* Si(110) surface covered with adsorbed hydrogen, reaction SiHSiH3(g) + H* → SiH2(SiH3)* (insertion in a surface bond) at a surface Si atom, 1.25 nm² slab cell: r2SCAN+rVV10 (remark: not checked against measurements; no saddle was found) reaction barrier referenced to the starting point of the path 0.00 eV
* α-quartz SiO2(0001) with 9.7 geminal silanols per nm², etch step (*O)2SiF(OH) + HF(g) + NH3(g) → (*O)2SiF2 + H2O(g) + NH3(g) (HF replacing OH, with NH3 as the proton's relay), 1.44 nm² cell: r2SCAN+rVV10 (remark: this method missed its lab check on barriers; a higher saddle may lie on the way; a lower adsorbed state, with the proton already passed, may exist; a proton is already shared or passed in the adsorbed state; the saddle covers only a later part of the step; the saddle may be that of another motion) E_act (adsorbed reactants → TS) 0.65 eV, effective activation energy E_a,eff (largest rise from any state to any subsequent state, desorption included) 1.46 eV